DFT results

Task: estimate the r2SCAN+rVV10 result for Cu_6 on Si(111) terminated with 1 ML CH3, counted as one CH3 per top Si atom (lowest-lying isomer found, unreacted with the support) (remark: this method missed its lab check; includes a change of depth between the clusters; rests on an intact structure that is metastable against reacting with the surface).
Answer: fragmentation energy into adsorbed clusters of 3 and 3 atoms -0.63 eV

Q: What does HSE06 on r2SCAN geometries give for a Zn atom (bonded to 4 O; to 5 O without the defect; 2.52 Å from the defect) at interstitial H (charge -1; as a hydroxyl; nearest metals Zn at 2.5 Å, Zn at 2.5 Å, In at 2.7 Å, Zn at 2.7 Å and Zn at 2.8 Å) in amorphous In-Ga-Zn oxide (In:Ga:Zn = 1:1:4) (remark: such values missed their lab check; a learned potential made the glass; metals trap two of the electrons, and in HSE06 such forms are almost never as stable as charge +1; includes a lasting rearrangement of the glass)?
A: The ⁶⁷Zn NMR quadrupolar coupling parameter C_Q is -15.9 MHz.

Q: What does optB86b-vdW give for an AP-stacked CdI2-type CaCl2 bilayer in the AbC AcB registry (stacking sequence read from the bottom up, capital letters denote anions) (remark: not checked against measurements)?
A: The calculated bandgap energy is 5.49 eV.

Task: estimate the r2SCAN+rVV10 result for aniline adsorbed on hydroxylated monoclinic ZrO2(001), with 7.5 bridging OH per nm² (molecularly adsorbed at 0.93 per nm²).
Answer: shortest bond from adsorbate N to surface Zr 2.47 Å, d_min(H···O) for N-H···O hydrogen bonds donated by the adsorbate 2.19 Å, largest Δd(C-N) on adsorption 0.028 Å and largest Δd(N-H) on adsorption 0.013 Å

Q: What does harmonic transition-state theory on optB88-vdW//rev-vdW-DF2 give for the dissociation of adsorbed N2O into adsorbed NO and N on PF3-precovered Ru(0001) (2.9 PF3 per nm²) (periodic surface cell of 1.02 square nanometres) (remark: the same calculation in rev-vdW-DF2 missed its lab check on clean surfaces' barriers)?
A: The log10 kf(200 °C) in s⁻¹ is 12.1, the log10 kf(300 °C) in s⁻¹ is 12.2, the log10 kf(400 °C) in s⁻¹ is 12.3, the lg(k_rev/s⁻¹) at 300 °C, site-normalised, unit coverages is -6.5 and the log10 of the probability of reaction per impinging gas molecule at 300 °C, provided the layer does not block it is 0.0.

Task: estimate the r²SCAN result for a vacant In site at the P-core 30° Shockley partial dislocation in InP in F-43m, cubic (Burgers vector 1/6⟨112⟩, line along ⟨110⟩, glide plane (111), core structure: glide set, with its core atoms paired along the line, one defect per 16.7 Å of line) (remark: not checked against measurements; a neighbour fills the vacancy at the core or in the bulk).
Answer: Fermi level above the bulk VBM at which the defect in the bulk changes between charge states +3 and +1 0.07 eV and Fermi level above the bulk VBM at which the defect in the bulk changes between charge states +1 and -3 0.80 eV

Q: What does rev-vdW-DF2 give for the reaction SiHCl3* → SiHCl2* + Cl* on Ru/Si-terminated CsCl-type RuSi(110) precovered with 2.1 tmm per nm² (0.97 nm² cell, tmm: trimethylenemethane) (remark: this method missed its lab check on clean surfaces' barriers; it may split as it lands)?
A: The forward barrier Ea,fwd, referenced to the adsorbed reactant is 0.62 eV.

Task: estimate the transition-state theory on rev-vdW-DF2//r2SCAN+rVV10 result for the ligand transfer F* + TiBr4 → Br* + TiFBr3, which hands Br to a top La atom (originally bonded to 9 F) on LaF3(0001) (1.33 nm² cell) (remark: r2SCAN+rVV10 missed its lab check on barriers; a higher saddle may lie on the way; other bonds change too; the products lie above the transition state; the saddle may be that of another motion).
Answer: log10(rate/s⁻¹) per free site, from the gas at 1 Torr and 350 °C 3.7, log10 k_ads→TS (s⁻¹) at 150 °C, adsorbed state as reactant 7.8, log10 k_ads→TS (s⁻¹) at 250 °C, adsorbed state as reactant 8.7 and log10 k_ads→TS (s⁻¹) at 350 °C, adsorbed state as reactant 9.3

Task: estimate the PBEsol on HSE06 geometries result for F substituting for O adjacent to Li substituting for Ga in beta-Ga2O3 in C2/m, monoclinic (charge +2, spin 3/2, on the Ga site with 4 O at a mean 1.84 Å and the O site with 4 Ga at a mean 2.01 Å, about Cs symmetry, nucleus: Ga with 4 O at 1.82 to 1.89 Å, 3.55 Å from the atom with the most spin, mean of 2 alike) (remark: the ground state is unsure).
Answer: nuclear quadrupole coupling constant (NQCC) of gallium-69 19.7 MHz and local spin population from Voronoi analysis -0.004 electrons

Q: What does r2SCAN on r2SCAN+rVV10 geometries give for the reaction Si-O + NH3 → Si-NH2 + H-O of one molecule with one Si-O bond in vitreous ZrSiO4 (arithmetic mean across 3 typical bonds) (remark: barely checked against measurements; a learned potential made the glass; probably about 0.2 eV too low, to judge by coupled cluster on molecules; the search is unsure in glasses with a metal; includes the molecule's move from another atom, where it may react more easily; at some sites a higher saddle may lie on the way)?
A: The transition-state energy above the molecule's lowest state beside the bond is 2.78 eV.

Q: What does r2SCAN-D4//ωB97X-D3(BJ) give for the gas-phase dissociative ionization e⁻ + Te(NHMe)(NEtMe) → Te(NEtMe) + NHMe⁺ (rearranged) + 2 e⁻ (remark: not checked against measurements)?
A: The thermodynamic energy threshold E_thr at 0 K is 7.92 eV.

Q: What does r2SCAN with half a core hole give for the mean spectrum of 8 random O atoms in InGaZnO4 in a low-density amorphous state at 5.53 g/cm³ (quenched structure 8, no defects, broadening of 1 eV, energy axis shifted so the ZnO peak matches experiment) (remark: such values missed their lab check; a learned potential made the glass)?
A: The O K-edge XANES onset energy at σ = 0.25 Mb is 532.09 eV, the E_centroid (O K-edge XAS, 528–548 eV) is 538.94 eV, the photon energy of the 1st of 2 absorption maxima at the oxygen K edge is 535.4 eV and the position of the 2nd of 2 oxygen K-edge absorption peaks is 538.0 eV.